{"compound": "BiTi2Nb2Sb", "space_group": "I4mm, tetragonal", "system": "fixed Hf2Ti2BiSb cell", "method": "r2SCAN", "avg. NN distance r_NN [Å]": 2.852, "⟨d_NN⟩ (Nb site, 5-fold coordination) [Å]": 2.900}
{"compound": "In2CuCoNi2", "space_group": "P3m1, trigonal", "system": "fixed Ni2AgCuIn2 cell", "method": "PBEsol", "avg. NN distance r_NN [Å]": 2.636, "⟨d_NN⟩ (Co site, 14-fold coordination) [Å]": 2.846}
{"compound": "PbCdS2", "space_group": "P3m1", "system": "on the lattice of PbCdSe2", "method": "r2SCAN", "avg. NN distance r_NN [Å]": 2.700, "mean radius of the first coordination shell around the sulfur site [Å]": 2.721}
{"compound": "TaTi2S2Se4", "space_group": "Cm", "system": "on the lattice of TaSn2S2Se4", "method": "r²SCAN+D3(BJ)", "avg. NN distance r_NN [Å]": 2.515, "⟨d_NN⟩ (Ti site, 6-fold coordination) [Å]": 2.602}
{"compound": "Mn3S2Te", "space_group": "P63mc", "system": "on the lattice of Mg3S2Te", "method": "HSE06", "avg. NN distance r_NN [Å]": 2.503, "⟨d_NN⟩ (Mn site, 4-fold coordination) [Å]": 2.571}
{"compound": "SnHgCu2S4", "space_group": "I-42m, tetragonal", "system": "uniaxial [100] strain of -4.5%, laterally clamped", "method": "r2SCAN", "avg. NN distance r_NN [Å]": 2.320, "shortest center-to-vertex distance in the Cu coordination polyhedron [Å]": 2.268, "longest center-to-vertex distance in the Cu coordination polyhedron [Å]": 2.269}
{"compound": "LaPdAuSn2", "space_group": "P4/nmm", "system": "+1.5% uniaxial strain along [110], other dimensions held", "method": "r2SCAN", "avg. NN distance r_NN [Å]": 2.831, "shortest center-to-vertex distance in the Pd coordination polyhedron [Å]": 2.599, "longest center-to-vertex distance in the Pd coordination polyhedron [Å]": 2.686}
{"compound": "Mn2Ga2Si", "space_group": "P-3m1", "system": "-3% biaxial strain in the (0001) plane, other dimensions held", "method": "PBEsol", "avg. NN distance r_NN [Å]": 2.373, "shortest center-to-vertex distance in the Si coordination polyhedron [Å]": 2.311, "longest center-to-vertex distance in the Si coordination polyhedron [Å]": 2.311}
{"compound": "Zn3Ge", "space_group": "P63/mmc, hexagonal", "system": "fixed Cu3Ge cell", "method": "r2SCAN", "avg. NN distance r_NN [Å]": 2.570, "⟨d_NN⟩ (Zn site, 12-fold coordination) [Å]": 2.596}
{"compound": "Ir3PtPd3Al", "space_group": "C2/c", "system": "on the lattice of Ni3PtPd3Al", "method": "PBEsol", "avg. NN distance r_NN [Å]": 2.595, "⟨d_NN⟩ (Ir site, 12-fold coordination) [Å]": 2.638}
{"compound": "L21 SnCo2Ti", "system": "+3% biaxial strain in (110), no Poisson relaxation", "method": "PBEsol", "avg. NN distance r_NN [Å]": 2.622, "shortest center-to-vertex distance in the Ti coordination polyhedron [Å]": 2.617, "longest center-to-vertex distance in the Ti coordination polyhedron [Å]": 2.686}
{"compound": "OsLu2LiO6", "space_group": "P21/c, monoclinic", "system": "fixed LiLa2OsO6 cell", "method": "PBEsol", "avg. NN distance r_NN [Å]": 2.058, "⟨d_NN⟩ (Lu site, 8-fold coordination) [Å]": 2.471}
{"compound": "Bi4AgNi", "space_group": "P4/mmm, tetragonal", "system": "fixed NiAgIn4 cell", "method": "r2SCAN", "avg. NN distance r_NN [Å]": 2.725, "⟨d_NN⟩ (Bi site, 9-fold coordination) [Å]": 2.966}
{"compound": "Ir2Fe", "space_group": "C2/m, monoclinic", "system": "magnetic ordering: 120° spiral", "method": "PBEsol", "avg. NN distance r_NN [Å]": 2.581}
{"compound": "Ca2ScIn9", "space_group": "I4/mmm", "system": "on the lattice of Ca2LaIn9", "method": "PBEsol", "avg. NN distance r_NN [Å]": 3.249, "⟨d_NN⟩ (Sc site, 12-fold coordination) [Å]": 3.267}
{"compound": "Sc2S2Se", "space_group": "Immm, orthorhombic", "system": "strained +4.5% in shear between [001] and [100]", "method": "HSE06", "avg. NN distance r_NN [Å]": 2.559, "shortest center-to-vertex distance in the Se coordination polyhedron [Å]": 2.645, "longest center-to-vertex distance in the Se coordination polyhedron [Å]": 2.754}
{"compound": "Al2InSb3", "space_group": "Imm2, orthorhombic", "system": "strained +2.25% in shear between [010] and [100]", "method": "r2SCAN", "avg. NN distance r_NN [Å]": 2.698, "shortest center-to-vertex distance in the Sb coordination polyhedron [Å]": 2.672, "longest center-to-vertex distance in the Sb coordination polyhedron [Å]": 2.837}
{"compound": "1T'-molybdenum ditelluride", "system": "strained +2.25% in shear between [001] and [010]", "method": "r²SCAN+D3(BJ)", "avg. NN distance r_NN [Å]": 2.730, "shortest center-to-vertex distance in the Te coordination polyhedron [Å]": 2.693, "longest center-to-vertex distance in the Te coordination polyhedron [Å]": 2.822}
{"compound": "NiCoFe5", "space_group": "R3m, rhombohedral", "system": "+4.5% biaxial strain in (10-10), no Poisson relaxation", "method": "PBEsol", "remark": "doubtful", "avg. NN distance r_NN [Å]": 2.452, "shortest center-to-vertex distance in the Co coordination polyhedron [Å]": 2.452, "longest center-to-vertex distance in the Co coordination polyhedron [Å]": 2.554}
{"compound": "PtCoIr2", "space_group": "P4mm, tetragonal", "system": "up-up-down-down spin configuration", "method": "PBEsol", "avg. NN distance r_NN [Å]": 2.610}
{"compound": "In7P5As2", "space_group": "I-4m2, tetragonal", "system": "+4.5% biaxial strain in (100), no Poisson relaxation", "method": "r2SCAN", "avg. NN distance r_NN [Å]": 2.638, "shortest center-to-vertex distance in the P coordination polyhedron [Å]": 2.621, "longest center-to-vertex distance in the P coordination polyhedron [Å]": 2.667}
{"compound": "La2S2HF", "space_group": "P-6m2, hexagonal", "system": "fixed La2Se2HF cell", "method": "HSE06", "avg. NN distance r_NN [Å]": 2.647, "⟨d_NN⟩ (S site, 12-fold coordination) [Å]": 3.150}
{"compound": "VReS2Se2", "space_group": "P-6m2, hexagonal", "system": "fixed ZrVS2Se2 cell", "method": "rVV10", "avg. NN distance r_NN [Å]": 2.524, "⟨d_NN⟩ (Re site, 6-fold coordination) [Å]": 2.569}
{"compound": "Zn2Sc2S2Se3", "space_group": "P-3m1", "system": "on the lattice of Zn2Al2S2Se3", "method": "rev-vdW-DF2", "avg. NN distance r_NN [Å]": 2.454, "⟨d_NN⟩ (Sc site, 4-fold coordination) [Å]": 2.487}